| formula | symmetry | system | theory | remark | result |
|---|---|---|---|---|---|
| Ag$_5$BiSe$_4$ | No. 71 | conduction electrons | r2SCAN+SOC | The undoped crystal's own electrons and holes change the coefficient by 10 μV/K or more up to 10¹⁹ per cm³ at 300 K, up to 10²⁰ at 600 K and up to 10²⁰ at 900 K, and the second set's often at heavier doping and lower temperature too. Those values hang on the gap, and on giving electrons and holes the same relaxation time. r2SCAN usually makes a gap too narrow. HSE06 gives these bands a gap of 0.43 eV | highest power factor over relaxation time (with a coefficient of at least 100 microvolt per K, 300 K) 7.8 ×10¹⁰ W/(m K² s); highest power factor over relaxation time (with a coefficient of at least 100 microvolt per K, 600 K) 35 ×10¹⁰ W/(m K² s) |
| As₃Ge₂Hg₂P | C2 | conduction electrons | HSE06+SOC | - | highest power factor over relaxation time (with a coefficient of at least 100 microvolt per K, 300 K) 0.69 ×10¹⁰ W/(m K² s) |
| BaLaAuSe$_2$S | No. 63 | conduction electrons | r2SCAN+SOC | - | highest power factor over relaxation time (300 K) 8.1 ×10¹⁰ W/(m K² s); highest power factor over relaxation time (600 K) 20 ×10¹⁰ W/(m K² s); highest power factor over relaxation time (900 K) 33 ×10¹⁰ W/(m K² s) |
| CaIn$_2$P$_2$ | No. 166 | p-type conduction | HSE06+SOC | - | highest power factor over relaxation time (300 K) 4.0 ×10¹⁰ W/(m K² s); highest power factor over relaxation time (600 K) 10 ×10¹⁰ W/(m K² s); highest power factor over relaxation time (900 K) 17 ×10¹⁰ W/(m K² s) |
| SrGaAsO | No. 186 | conduction electrons | r2SCAN+SOC | - | highest power factor over relaxation time (with a coefficient of at least 100 microvolt per K, 300 K) 7.3 ×10¹⁰ W/(m K² s); highest power factor over relaxation time (with a coefficient of at least 100 microvolt per K, 600 K) 18 ×10¹⁰ W/(m K² s); highest power factor over relaxation time (with a coefficient of at least 100 microvolt per K, 900 K) 82 ×10¹⁰ W/(m K² s) |
| defect chalcopyrite MgGa$_2$Se$_4$ | - | p-type conduction | r2SCAN+SOC | - | highest power factor over relaxation time (300 K) 11 ×10¹⁰ W/(m K² s); highest power factor over relaxation time (600 K) 29 ×10¹⁰ W/(m K² s); highest power factor over relaxation time (900 K) 43 ×10¹⁰ W/(m K² s) |
| Sr2NbN3 | C2/c | electrons | r2SCAN+SOC | - | highest power factor over relaxation time (300 K) 18 ×10¹⁰ W/(m K² s); highest power factor over relaxation time (600 K) 26 ×10¹⁰ W/(m K² s); highest power factor over relaxation time (900 K) 32 ×10¹⁰ W/(m K² s) |
| ordered Hf$_{0.5}$Ti$_{0.5}$S$_3$ | No. 6 | conduction electrons | r2SCAN+SOC | The undoped crystal's own electrons and holes change the coefficient by 10 μV/K or more up to 10¹⁹ per cm³ at 900 K, and the second set's often at heavier doping and lower temperature too. Those values hang on the gap, and on giving electrons and holes the same relaxation time. r2SCAN usually makes a gap too narrow. HSE06 gives these bands a gap of 1.46 eV | highest power factor over relaxation time (300 K) 8.2 ×10¹⁰ W/(m K² s); highest power factor over relaxation time (600 K) 17 ×10¹⁰ W/(m K² s); highest power factor over relaxation time (900 K) 24 ×10¹⁰ W/(m K² s) |